Calculated properties

Q: What does PET-OMAD-S (machine-learned potential) give for Ca6As2Cl3Br3 [P-4m2]?
A: The bulk modulus is 39 GPa.

Q: What does MACE-MPA-0 (machine-learned potential) give for LiRu2CuO6 [R32]?
A: The bulk modulus is 181 GPa.

Q: What does SevenNet-l3i5 (machine-learned potential) give for PdNi3Si4 [Pm]?
A: The bulk modulus is 163 GPa.

Q: What does PET-OMat-S (machine-learned potential) give for TaCrN2 [P4/mmm]?
A: The bulk modulus is 269 GPa.

Task: estimate the PET-OMat-S (machine-learned potential) result for RuFeSi4 [R-3m].
Answer: bulk modulus 172 GPa

Task: estimate the PET-MAD-S 1.6 (machine-learned potential) result for TaTi3Si4 [Pmmm].
Answer: bulk modulus 140 GPa

Task: estimate the PET-OMAD-S (machine-learned potential) result for CSi15 [Amm2].
Answer: bulk modulus 93 GPa

Q: What does r2SCAN+SOC give for half-Heusler TaRuSb?
A: The bulk modulus is 191 GPa.